DFT results

Compound  Case  Method  Remark  Result
amorphous-phase InGaZnO₄  O atom (bonded to 2 In and 1 Ga; 3.03 Å from the defect) at an O vacancy holding one H (charge -1; as H on metal; the missing O was bonded to 3 In and 1 Zn; nearest metals Zn at 1.6 Å, In at 1.9 Å, In at 2.4 Å, In at 2.4 Å and Ga at 3.5 Å)  DFT-r2SCAN  not checked against measurements; a learned potential made the glass; metals trap two of the electrons, and in HSE06 such forms are almost never as stable as charge +1; without the cell's charged background, about 0.2 eV higher per unit of positive charge; with the core hole its sign may differ  initial-state chemical shift of the O 1s binding energy from its mean in the defect-free film -0.51 eV; O 1s binding energy shift in the initial-state approximation, relative to the same atom without the defect -0.12 eV
α-cristobalite SiO₂(101) surface with 4.9 single silanol groups per nm²  surface O atom (bonded to H and Si, and to La of the adsorbate; donating an H bond to O; 0.4 Å below the adsorbate-free surface's top heavy atom) beside the adsorbed product of the step La-O-H* + HfCl4 → La-O-HfCl3* + HCl (earlier: LaCp3 binds at O-H and loses Cp as CpH, then H2O replaces the grafted group's Cp with OH, releasing CpH (twice)), areal coverage of 0.61 per square nanometer  r2SCAN on r2SCAN+rVV10 geometries  the product may have lower forms  ground-state partial charge on O from Bader analysis -1.54 e; net Bader charge of the core-ionized oxygen atom, core-hole charge included -0.90 e